DFT results

| crystal | system | theory | remark | E_B(Hf 4f7/2) − E_B(substrate Hf 4f7/2) [eV] |
|---|---|---|---|---|
| hydroxylated monoclinic HfO2(-111), with 2.3 terminal OH and 2.3 bridging OH per nm² | surface Hf atom (bonded to 6 O, and to N of the adsorbate; 1.9 Å below the adsorbate-free surface's top heavy atom) beside intact adsorbed NF3, coverage 0.76 per nm² | PBEsol ΔSCF on r2SCAN+rVV10 geometries | its lab check passed, but had no case like this; at best metastable, as a reacted form is lower; less sure for a transition metal in a compound | 0.18 |